Compound	Case	Functional	Remark	Si 2p XPS chemical shift from the mean binding energy inside the defect-free silicon [eV]
SiO2 on Si(001) (model 2)	Si atom (bonded to 1 H at 1.49 Å, 1 O at 1.64 Å and 2 Si at 2.32 to 2.47 Å; bonded to the added H; 1.5 Å into the Si from the interface) at interstitial H (charge 0; spin moment 1 μB; 1.9 Å into the Si from the interface) in a stack	HSE06 ΔSCF	atoms' shifts narrowly missed their lab check; one small model of the interface; the mean of any spin-split line; the frozen core made Si's shifts 12% too large in test molecules	1.09